With r²SCAN, we obtain for Sr2CdSbP (space group Cmc21) a magnetic moment of 0.00 μB/atom.

With r2SCAN+U, we obtain for Sr7Cu16MnO24 (space group C2) (remark: the magnetic order is undecided) a magnetic moment of 0.10 μB/atom.

With r2SCANh, we obtain for Sr8Cu8BrF31 (space group Cm) (remark: the magnetic order is undecided) a magnetic moment of 0.00 μB/atom.

With PBEsol, we obtain for Zr4NiP (space group P4/mcc) a magnetic moment of 0.00 μB/atom.

Calculations on BaV8O16 (space group P-1) with r2SCAN+U (remark: the magnetic order is undecided) yield a magnetic moment of 0.40 μB/atom.

With r2SCAN+rVV10, we obtain for CdAsP (space group P41212) a magnetic moment of 0.00 μB/atom.

With HSEsol, we obtain for LaAg5F8 (space group I-4m2) a magnetic moment of 0.00 μB/atom.

With r2SCAN+rVV10, we obtain for YRh2 (space group P63/mmc) a magnetic moment of 0.00 μB/atom.